First-principles data

Compound, System, Theory, Remark, Transition level above valence band of Al0.25Ga0.75N (+2/+1) [eV]
Ga dangling bond (backed by three N) with added Cl near the interface of Al2O3 on Al0.25Ga0.75N(0001), "Ga-face Al0.25Ga0.75N(0001)/Al2O3, interface no. 1, 0.8 Å on the Al0.25Ga0.75N side", HISS, one site in one model; a metastable level in HSE06; a lower structure may be missing; the passivant also bonds to other atoms; the same calculation in HSE06 missed its lab check, 0.58